Calculated properties

clean Si(100)-p(2×2) surface with asymmetric dimers, surface Si atom (bonded to 3 Si, and to Ga of the adsorbate; 0.2 Å below the adsorbate-free surface's top heavy atom) beside reacted GaEt3 (split into C4H10Ga (on Si) and C2H5 (on Si)), coverage 0.85 per nm² by HSE06 ΔSCF on r2SCAN+rVV10 geometries (remark: its lab check passed, but had no case like this; other products may be lower) → Si 2p3/2 BE (vs. E_vac of the adsorbate-free surface, one-point calibration to experiment) 103.97 eV, XPS chemical shift of Si 2p3/2 from the substrate component -0.32 eV
nitrogen substituting for oxygen in amorphous indium gallium zinc oxide (In:Ga:Zn = 4:2:3), at an O site originally bonded to Ga at 1.88 Å, Zn at 2.05 Å, Zn at 2.06 Å, In at 2.41 Å by HISS (remark: a learned potential made the glass; not checked against measurements, and a related check on crystals missed; one site in one model) → (+1/-1) transition level below the conduction band 1.48 eV, (+1/-1) transition level above the valence band 1.83 eV
oxygen vacancy (V_O) close to the interface between amorphous HfO2 and amorphous In3GaZn2O8, 2.8 Å into the amorphous In3GaZn2O8 from interface 2, at a site bonded to 3 In + 1 Zn by TASK (remark: one site in one model; a lower structure may be missing; the same calculation in HSE06 missed its lab check) → U_eff (q = +1) -0.17 eV
the gas-phase dissociative ionization e⁻ + Ga(MeCp)Me2 → GaMe2⁺ + MeCp + 2 e⁻ by PBE0-D3(BJ)//ωB97X-D3(BJ) (remark: not checked against measurements) → thermochemical reaction threshold ΔE(0 K) 8.74 eV